Calculated properties

ZnAgTi2 (P4/mmm) by r²SCAN => colour CIELAB (L*) 77, colour CIELAB (a*) -1, colour CIELAB (b*) -2, colour CIELAB (C*) 2
Ti4InSnN2 (P-6m2) by r²SCAN => plasma frequency 3.72 eV, rms Fermi velocity 3.63 ×10⁵ m/s, resistivity times mean free path 15.7 ×10⁻¹⁶ Ω m², lowest plasma frequency 2.32 eV, highest plasma frequency 4.25 eV, resistivity times mean free path along best axis 12.7 ×10⁻¹⁶ Ω m²
CaLa2Pt2 (P4/mbm) by r²SCAN => elastic constant (C11) 77.9 GPa, elastic constant (C12) 64.9 GPa, elastic constant (C13) 58.4 GPa, elastic constant (C33) 107 GPa, elastic constant (C44) 18.6 GPa, elastic constant (C66) 24.1 GPa
In3PdBa3 (C2/m) by r²SCAN => shear modulus 10.2 GPa, Young's modulus 27.3 GPa, Poisson ratio 0.33, density 5.79 g/cm³, hydrostatic bulk modulus 26.6 GPa, universal anisotropy index 1.6
MgLa2N (Imma) by r²SCAN+rVV10 => formation energy -0.76 eV/atom
Pt2InGe2 (C2/m) by r²SCAN => formation energy -0.37 eV/atom
Mo2NbTi (Fm-3m) by r²SCAN => interband ε2 (0.5 eV) 79, interband ε2 (0.75 eV) 53, interband ε2 (1 eV) 30, interband ε2 (1.25 eV) 27, interband ε2 (1.5 eV) 18, interband ε2 (2 eV) 19
CuCaP2 (Fmm2) by r²SCAN => mean Bader basin volume (Ca) 13.3 Å³, mean Bader basin volume (Cu) 12.0 Å³, mean Bader basin volume (P) 23.3 Å³
Cu2Bi2YO4Se2 (I4/mmm) by r²SCAN => field gradient Vzz (Cu) 2.14 ×10²¹ V/m², field gradient's asymmetry (Cu) 0.00, quadrupole coupling size (Cu) 11.4 MHz, highest NQR line (Cu) 5.69 MHz, field gradient Vzz (O) 6.44 ×10²¹ V/m², field gradient's asymmetry (O) 0.96
TiSc2Li3S6 (C2/m) by r²SCAN => volume 17.5 Å³/atom
AuMgP (P3m1) by r²SCAN => bulk modulus 75 GPa
AuBi2 (P-3m1) by r²SCAN+rVV10 => plasma frequency 7.45 eV, rms Fermi velocity 11.4 ×10⁵ m/s, resistivity times mean free path 10.6 ×10⁻¹⁶ Ω m², lowest plasma frequency 6.63 eV, highest plasma frequency 7.84 eV, resistivity times mean free path along best axis 9.81 ×10⁻¹⁶ Ω m²
IrK3Br6 (P21/c) by r²SCAN+rVV10 => volume 31.2 Å³/atom
FeHfC (P-62m) by r²SCAN => mean Bader basin volume (Hf) 11.4 Å³, mean Bader basin volume (Fe) 11.0 Å³, mean Bader basin volume (C) 11.2 Å³
CrBi3Se6 (P21/m) by r²SCAN+rVV10 => volume 27.3 Å³/atom
AlZnAg2 (P4/mmm) by r²SCAN => shear modulus 31.9 GPa, Young's modulus 87.4 GPa, Poisson ratio 0.37, density 8.13 g/cm³, hydrostatic bulk modulus 112 GPa, universal anisotropy index 9.5
ScYB4 (Immm) by r²SCAN => absorption of a small sphere in water (400 to 700 nm) 15 μm²/μm³, absorption of a small sphere in water (700 to 1350 nm) 14 μm²/μm³
Ta4GeB (P4/mcc) by r²SCAN => interband ε2 (0.5 eV) 43, interband ε2 (0.75 eV) 36, interband ε2 (1 eV) 33, interband ε2 (1.25 eV) 26, interband ε2 (1.5 eV) 25, interband ε2 (2 eV) 24
PdSb4 (P21/c) by r²SCAN+rVV10 => volume 26.3 Å³/atom
TlAu5K3 (Imma) by r²SCAN => mean interband ε2 from 800 to 2500 nm 23
ZnMg2As2 (Ibam) by r²SCAN + SOC => valence spin splitting 0.00 meV, valence spin splitting coefficient α 0.00 eV Å, conduction spin splitting 0.00 meV, conduction spin splitting coefficient α 0.00 eV Å
MgCoCr4O8 (F-43m) by HSE06 => sizes of the largest moments within atomic spheres (Co) 2.51 μB, sizes of the largest moments within atomic spheres (Cr) 2.47 μB
Au5Ba12O2 (C2/m) by r²SCAN => field gradient Vzz (O) -0.94 ×10²¹ V/m², field gradient's asymmetry (O) 0.45, quadrupole coupling size (O) 0.581 MHz, highest NQR line (O) 0.168 MHz
Pt2RhMn (Cmmm) by r²SCAN => mean Bader basin volume (Mn) 10.0 Å³, mean Bader basin volume (Rh) 14.1 Å³, mean Bader basin volume (Pt) 17.1 Å³